Simulation summary

## Ra3Y2MoO9 in No. 164
r2SCAN shifted to the HSE06 gap results
direct absorption onset at α = 1 μm⁻¹: 3.48 eV
computed absorption edge offset above Eg: 0.24 eV
direct absorption onset at α = 10 μm⁻¹: 3.91 eV
α_direct at λ = 589 nm: 0.00 per μm
ideal solar conversion efficiency of a 0.5 micron thick PV cell without phonon-assisted absorption: 1.2 %

## Zn2NBr in No. 62
r2SCAN shifted to the HSE06 gap results
direct absorption onset at α = 1 μm⁻¹: 3.55 eV
computed absorption edge offset above Eg: 0.14 eV
direct absorption onset at α = 10 μm⁻¹: 4.61 eV
α_direct at λ = 589 nm: 0.00 per μm
ideal solar conversion efficiency of a 0.5 micron thick PV cell without phonon-assisted absorption: 1.1 %

## PbReO4Cl in No. 12
r2SCAN+rVV10 shifted to the HSE06 gap results
direct absorption onset at α = 1 μm⁻¹: 4.11 eV
computed absorption edge offset above Eg: 0.08 eV
direct absorption onset at α = 10 μm⁻¹: 4.28 eV
α_direct at λ = 589 nm: 0.00 per μm
ideal solar conversion efficiency of a 0.5 micron thick PV cell without phonon-assisted absorption: 0.0 %

## Bi3TaO7 in P-1
r2SCAN shifted to the HSE06 gap results
direct absorption onset at α = 1 μm⁻¹: 4.02 eV
computed absorption edge offset above Eg: 0.28 eV
direct absorption onset at α = 10 μm⁻¹: 4.33 eV
α_direct at λ = 589 nm: 0.00 per μm
ideal solar conversion efficiency of a 0.5 micron thick PV cell without phonon-assisted absorption: 0.0 %

## C2H4N4S in No. 14
r2SCAN+rVV10 shifted to the HSE06 gap results
direct absorption onset at α = 1 μm⁻¹: 4.52 eV
computed absorption edge offset above Eg: 0.05 eV
direct absorption onset at α = 10 μm⁻¹: 4.58 eV
α_direct at λ = 589 nm: 0.00 per μm
ideal solar conversion efficiency of a 0.5 micron thick PV cell without phonon-assisted absorption: 0.0 %

## C9H13N3O5 in No. 4
r2SCAN+rVV10 shifted to the HSE06 gap results
direct absorption onset at α = 1 μm⁻¹: 5.69 eV
computed absorption edge offset above Eg: 0.00 eV
direct absorption onset at α = 10 μm⁻¹: 6.09 eV
α_direct at λ = 589 nm: 0.00 per μm
ideal solar conversion efficiency of a 0.5 micron thick PV cell without phonon-assisted absorption: 0.0 %

## Y2WO4(TeO3)2 in No. 15
r2SCAN shifted to the HSE06 gap results
direct absorption onset at α = 1 μm⁻¹: 4.66 eV
computed absorption edge offset above Eg: 0.10 eV
direct absorption onset at α = 10 μm⁻¹: 4.75 eV
α_direct at λ = 589 nm: 0.00 per μm
ideal solar conversion efficiency of a 0.5 micron thick PV cell without phonon-assisted absorption: 0.0 %

## Sr3SnCl8 in No. 139
r2SCAN+rVV10 shifted to the HSE06 gap results
direct absorption onset at α = 1 μm⁻¹: 5.06 eV
computed absorption edge offset above Eg: 0.40 eV
direct absorption onset at α = 10 μm⁻¹: 5.06 eV
α_direct at λ = 589 nm: 0.00 per μm
ideal solar conversion efficiency of a 0.5 micron thick PV cell without phonon-assisted absorption: 0.0 %